crystal & space group & experiment & functional & remark & result \\
\hline
GeSb3Te6 & P21/m & - & r2SCAN+rVV10 & elastically unstable & elastic constant (C46) 5.0 GPa \\
intermetallic LaNiPt2Al4 & R-3m & - & DFT-r2SCAN & - & elastic constant (C11) 226 GPa; elastic constant (C12) 97.2 GPa; elastic constant (C13) 62.3 GPa; elastic constant (C33) 145 GPa; elastic constant (C44) 40.2 GPa; elastic constant (C14) -34.6 GPa \\
UAl2 & Fd-3m & C11 170.4 GPa (cubic, single crystal, 298 K, ultrasonic pulse-echo), C12 39.2 GPa (cubic, single crystal, 298 K, ultrasonic pulse-echo), C44 54.8 GPa (cubic, single crystal, 298 K, ultrasonic pulse-echo) & DFT-r2SCAN & - & elastic constant (C11) 177 GPa; elastic constant (C12) 33.4 GPa; elastic constant (C44) 11.0 GPa \\
AgInSeS & Cc & - & r2SCAN+rVV10 & - & elastic constant (C11) 73.2 GPa; elastic constant (C12) 35.6 GPa; elastic constant (C13) 45.4 GPa; elastic constant (C22) 78.0 GPa; elastic constant (C23) 48.7 GPa; elastic constant (C33) 59.7 GPa \\
KGdP4O12 & C2/c & - & DFT-r2SCAN & - & elastic constant (C44) 30.4 GPa; elastic constant (C55) 30.6 GPa; elastic constant (C66) 25.8 GPa; elastic constant (C15) -2.1 GPa; elastic constant (C25) 4.0 GPa; elastic constant (C35) -1.4 GPa \\
NbSb2 (niobium antimonide) & C2/m & - & DFT-r2SCAN & - & elastic constant (C11) 245 GPa; elastic constant (C12) 55.3 GPa; elastic constant (C13) 42.9 GPa; elastic constant (C22) 162 GPa; elastic constant (C23) 64.2 GPa; elastic constant (C33) 199 GPa \\
Sr3NiRh2O9 (strontium nickel rhodium oxide) & P-3m1 & - & r2SCAN+U & - & elastic constant (C11) 260 GPa; elastic constant (C12) 112 GPa; elastic constant (C13) 109 GPa; elastic constant (C33) 266 GPa; elastic constant (C44) 74.0 GPa; elastic constant (C14) 3.2 GPa \\
intermetallic La2PtAuZn4 & Amm2 & - & DFT-r2SCAN & - & elastic constant (C44) 16.0 GPa; elastic constant (C55) 26.8 GPa; elastic constant (C66) 48.2 GPa \\